{"formula": "AgIn5S8", "sg": "P-42m", "xc": "r²SCAN", "mass density [g/cm3]": 4.298, "avg. NN distance rNN [Å]": 2.461, "lattice parameter a [Å]": 5.605, "unit-cell parameter c [Å]": 11.54, "average S-site bond length (3 nearest neighbors) [Å]": 2.499, "observed": "Ag0.5In2.5S4 (alloy, spinel, Fd-3m): density = 4.92 g/cm³ (X-ray density)"}
{"formula": "MgZn3S2Se2", "sg": "R3m", "xc": "r²SCAN", "mass density [g/cm3]": 4.188, "avg. NN distance rNN [Å]": 2.387, "lattice parameter a [Å]": 3.957, "unit-cell parameter c [Å]": 38.83, "average Zn-site bond length (4 nearest neighbors) [Å]": 2.411}
{"formula": "monoclinic Ba2Al3GaSe8", "sg": "Pm, #6", "xc": "r²SCAN", "mass density [g/cm3]": 4.281, "avg. NN distance rNN [Å]": 2.536, "lattice parameter a [Å]": 6.232, "lattice parameter b [Å]": 11.49, "unit-cell parameter c [Å]": 6.515, "β (conventional cell) [degrees]": 118.5}
{"formula": "monoclinic Hg2Zn2SeS3", "sg": "C2, #5", "xc": "HSE", "mass density [g/cm3]": 6.243, "avg. NN distance rNN [Å]": 2.420, "lattice parameter a [Å]": 12.70, "lattice parameter b [Å]": 5.750, "unit-cell parameter c [Å]": 5.758, "β (conventional cell) [degrees]": 116.6}
{"formula": "KO", "sg": "C2/m", "xc": "r²SCAN", "mass density [g/cm3]": 2.363, "avg. NN distance rNN [Å]": 2.039, "lattice parameter a [Å]": 7.398, "lattice parameter b [Å]": 4.876, "unit-cell parameter c [Å]": 4.765, "β (conventional cell) [degrees]": 115.7, "observed": "KO (Cmce): density = 2.4 g/cm³"}
{"formula": "rhombohedral MgHg2ZnTe4", "sg": "R3m, #160", "xc": "HSE", "mass density [g/cm3]": 6.238, "avg. NN distance rNN [Å]": 2.759, "lattice parameter a [Å]": 4.553, "unit-cell parameter c [Å]": 44.54, "average Te-site bond length (4 nearest neighbors) [Å]": 2.788}
{"formula": "PtPdAgMg", "sg": "Pmmm", "xc": "r²SCAN", "mass density [g/cm3]": 11.42, "avg. NN distance rNN [Å]": 2.783, "lattice parameter a [Å]": 3.852, "lattice parameter b [Å]": 4.016, "unit-cell parameter c [Å]": 4.075, "average Mg-site bond length (12 nearest neighbors) [Å]": 2.816}
{"formula": "rhombohedral GeBi2STe3", "sg": "R3m, #160", "xc": "r2SCAN+rVV10", "mass density [g/cm3]": 7.033, "avg. NN distance rNN [Å]": 2.952, "lattice parameter a [Å]": 4.223, "unit-cell parameter c [Å]": 41.53, "average Bi-site bond length (6 nearest neighbors) [Å]": 3.015}
{"formula": "InGaAs2O8", "sg": "C2", "xc": "r²SCAN", "mass density [g/cm3]": 4.178, "avg. NN distance rNN [Å]": 1.729, "unit-cell parameter c [Å]": 7.512, "β (conventional cell) [degrees]": 90.52, "average bond length from Ga to its 4 closest atoms [Å]": 1.833, "average bond length from In to its 4 closest atoms [Å]": 2.054}
{"formula": "BeHg3Te4", "sg": "I-42m", "xc": "r²SCAN", "mass density [g/cm3]": 7.336, "avg. NN distance rNN [Å]": 2.610, "lattice parameter a [Å]": 6.345, "unit-cell parameter c [Å]": 12.61, "average Be-site bond length (4 nearest neighbors) [Å]": 2.469}
{"formula": "cubic gallium(III) antimonide", "case": "under biaxial strain of -1.5% in the (110) plane", "xc": "r²SCAN", "mass density [g/cm3]": 5.637, "avg. NN distance rNN [Å]": 2.628, "distance from gallium to the closest atom in its first coordination shell [Å]": 2.628, "maximum first-shell Ga–neighbour separation r_max [Å]": 2.645, "strain along the (110) plane normal [%]": 0.851, "observed": "unstrained GaSb (sphalerite, F-43m): density = 5.619 g/cm³"}
{"formula": "cubic Cu3PTe4", "sg": "P-43m, #215", "xc": "r²SCAN", "mass density [g/cm3]": 5.910, "avg. NN distance rNN [Å]": 2.547, "lattice parameter a [Å]": 5.903, "average Te-site bond length (4 nearest neighbors) [Å]": 2.556}